DFT results

B4P3Sb in Amm2; GGA-PBEsol (remark: without LO-TO splitting); top optical phonon: 787 cm-1